Simulation summary

- β-gallium(III) oxide (#12), beryllium-for-gallium substitution neighboring a chlorine-for-oxygen substitution, net charge +2, Ga and O sites with coordination numbers 4 and 3 respectively, defect symmetry C1: RPBE at r2SCAN's lattice (remark: the ground state's spin is unsure) interatomic distance d_Be–O from the defect Be, averaged over 3 adjacent O atoms 1.589 Å, bond length r(Cl–O) in the defect centre 1.703 Å